freestanding Hf0.5Zr0.5O2 membrane with (010) faces and 6 cation layers, derived from the polar oIII polymorph (Pca2_1), polar axis c, Hf and Zr in alternate planes, 2×1 cell, bare, doped with 1 Ge for Hf per 53 Å² cell, dopants in the outermost cation layer / r2SCAN+rVV10 (remark: not checked against measurements) / mean effective co-ordination number of germanium 3.9 / average Ge–ligand distance in the first coordination shell 1.786 Å / mean net atomic charge of Ge from Bader analysis 2.43 e / mean bond-vector change far from the dopant atoms 0.01 Å